Simulation summary

According to MACE-MPA-0 (machine-learned potential), S substituting for Se in ThOSe (P4/nmm) (1 in 8) has a substitution energy of -0.27 eV. According to PW91, the ZnO (10-10) surface (t_film = 8.4 Å) has a calculated smallest direct gap of 1.059 eV. Experimentally, bulk ZnO (P63mc) has a band gap of 3.37 eV (300 K).